Calculated properties

formula  space group  theory  remark  E_mix (ref. Pb4S2SeTe and Mg4S2SeTe, both P4mm) [meV atom⁻¹]
Mg5Pb3S4Se2Te2  I4mm  DFT (r2SCAN)  doubtful: the cell and its end members may not have kept one structure  128.5